According to DFT (LDA), B2 LuAu in Pm-3m has a density of 15.18 g/cm³ and a states at Fermi level of 0.46 per eV per atom.